Calculated properties

Crystal, Symmetry, Method, Cell volume per atom [A^3/atom]
LiZn(CO3)(OH), Pmn21, DFT (r2SCAN), 10.4
In2F3, C2/m, DFT (r2SCAN), 18.0